Formula	Symmetry	Case	Functional	Remark	Result
Pd7GaAs2	I4/mmm	(100) surface, 3.9 Å film	r2SCAN+SOC	-	DOS within ~0.2 eV of E_F 0.532 states/eV per atom
orthorhombic Ti₃Zn₂Ga	Cmmm, No. 65	(100) surface, 7.9 Å film	r²SCAN	-	DOS within ~0.2 eV of E_F 1.083 states/eV per atom
monoclinic In₃Al₃As₄Sb₂	Cm, No. 8	neutral Sb interstitial (Sbᵢ), 36-atom cell	r²SCAN	-	maximum displacement of a host atom from its unrelaxed position 1.588 Å
monoclinic Au₃In₂Bi₂	C2/m, No. 12	(110) surface, 12.2 Å film	r²SCAN	doubtful: the cells may differ in a second way, such as a distortion that only some of them made, so their differences needn't come from the stated change	work function φ 4.2 eV
Co2Pt3	I4/mmm	(110) surface, 5.7 Å film	PBEsol	-	net magnetic moment μ 1.0 μB per atom
Y4ScSb5	I4/m	(100) surface, 9.6 Å film	HSE06	-	calculated direct gap E_g,dir 0.584 eV
tetragonal YNi₂B₂C	I4/mmm, No. 139	(100) surface, 5.3 Å film	r2SCAN+rVV10	-	DOS within ~0.2 eV of E_F 0.497 states/eV per atom
tetragonal TiPt₂Al	P4/mmm, No. 123	neutral Ti vacancy defect (Vac_Ti), 32-atom cell	r²SCAN	-	mean radial shift ⟨Δr⟩ of the defect's first neighbours (negative if inward) -0.037 Å; maximum displacement of a host atom from its unrelaxed position 0.143 Å
Cu3Si	-	(0001) film, about 8 Å thick, with Pd for the outermost Cu	r2SCAN-L	doubtful	DOS within ~0.2 eV of E_F 0.430 states/eV per atom
trigonal Zr₂CuZn₆	P3̄m1, No. 164	(101̄0) surface, 9.3 Å film	HSEsol+SOC	-	work function φ 3.9 eV
cubic Hf₄Zr₄MoW₃Ir₄	P4̄3m, No. 215	-	r2SCAN+SOC	-	volume 18 Å³ per atom
hexagonal Sc₂SeS	P6₃/mmc, No. 194	(112̄0) surface, 7.3 Å film	r²SCAN	-	DOS within ~0.4 eV of E_F 0.677 states/eV per atom
tetragonal VRu₄Si₃	P4/mmm, No. 123	neutral Si vacancy defect (Va_Si) (site 1 of 3), 32-atom cell, from the pure elements	PBEsol	-	formation energy E_f 0.7 eV
triclinic Pd₇Cu₄In	P1̄, No. 2	neutral Pd vacancy defect (Vac_Pd) (site 3 of 4), 24-atom cell	HSEsol	-	DOS within ~0.4 eV of E_F 0.270 states/eV per atom
triclinic Hf₃Ta₃NbC₇	P1, No. 1	neutral Hf vacancy defect (Vac_Hf) (site 3 of 3), 28-atom cell	r²SCAN	-	DOS within ~0.4 eV of E_F 0.214 states/eV per atom
orthorhombic LaAu₂ZnGa	F222, No. 22	-	r²SCAN	-	volume 21 Å³ per atom